Computed values

RPBE on rescaled r2SCAN geometries gives Br at a vacancy trap on the Ni sublattice of cubic Ni3 Si1 (Pm-3m, No. 221) (remark: not checked against measurements; the small cell strains the interstitial, raising its energy) a log10 of the vacancy concentration per host atom required to trap 50% of the Br at 100 °C of -53.0, a log10 of the vacancy concentration per host atom required to trap 50% of the Br at 400 °C of -29.3 and a log10 of the vacancy concentration per host atom required to trap 50% of the Br at 800 °C of -18.3. r²SCAN predicts that Br at a vacancy trap on the Ru sublattice of cubic Ru1 Si1 (Pm-3m, No. 221) (remark: not checked against measurements; the small cell strains the interstitial, raising its energy) has a log10 of the vacancy concentration per host atom required to trap 50% of the Br at 100 °C of -68.0, a log10 of the vacancy concentration per host atom required to trap 50% of the Br at 400 °C of -38.1 and a log10 of the vacancy concentration per host atom required to trap 50% of the Br at 800 °C of -24.1. r2SCAN+rVV10 on rescaled r2SCAN geometries gives Br at a vacancy trap on the Si sublattice of orthorhombic Ir1 Si1 (Pnma, No. 62) (remark: not checked against measurements; the lowest interstitial has a host atom off its site, which may take a high barrier to reach; the small cell strains the interstitial, raising its energy) a log10 of the vacancy concentration per host atom required to trap 50% of the Br at 100 °C of -73.5, a log10 of the vacancy concentration per host atom required to trap 50% of the Br at 400 °C of -40.6 and a log10 of the vacancy concentration per host atom required to trap 50% of the Br at 800 °C of -25.3.